Calculated properties

DFT (PBEsol) predicts that P on Mo's site in Mo (Im-3m) (remark: not checked against measurements) has a formation energy relative to that of P's most stable site of 0.00 eV. DFT (r2SCAN) predicts that P on Ni's site in NiSi2 (Fm-3m) (remark: not checked against measurements; the real crystal may never be dilute in its defects) has a formation energy relative to that of P's most stable site (extreme Ni-rich limit, where a native defect costs no energy) of 2.20 eV, a formation energy relative to that of P's most stable site (extreme Si-rich limit, where a native defect costs no energy) of 0.00 eV and a formation energy relative to that of P's most stable site (chemical potentials midway between their two extremes) of 1.08 eV.